Computed values

Formula	Symmetry	Functional	Remark	top zone-centre optical mode [cm^-1]
Zr3IrGa5	P-62m	PET-OMat-S (machine-learned potential)	without LO-TO splitting	224